First-principles data

Calculations on trigonal Li2LaYCu4P4 (space group P-3m1) (superlattice with a 1 + 1 repeat) with mBEEF yield a calculated energy gap of 0.0 eV.